Calculated properties

Calculations on Mg₄RuRhIrAu in P2/m with GGA-PBEsol yield a density of states within about 0.4 eV of the Fermi level of 0.764 states/eV per atom and an energy of mixing from Mg4Rh2IrAu and Mg4Ru2IrAu in the R-3m structure of 2.604 meV/atom. With r²SCAN, we obtain for a neutral Ti_Mo center in TiTaMo₂Co₁₂ in P-6m2 (supercell of 48 atoms) a density of states within about 0.4 eV of the Fermi level of 0.878 states/eV per atom. With BEEF-vdW, we obtain for a neutral S-on-Au antisite in V4AuC2S in P-6m2 (32-atom cell) a density of states within about 0.4 eV of the Fermi level of 0.697 states/eV per atom. With GGA-PBEsol, we obtain for Co₃Ru₃Ni₂Cu₆ in Amm2 a density of states within about 0.4 eV of the Fermi level of 1.026 states/eV per atom, a spin polarisation near the Fermi level of -6.58 %, a largest spin moment on one atom of 1.523 μB and an energy of mixing from Co3NiCu3 and Ru3NiCu3 in the I4mm structure of 24.71 meV/atom.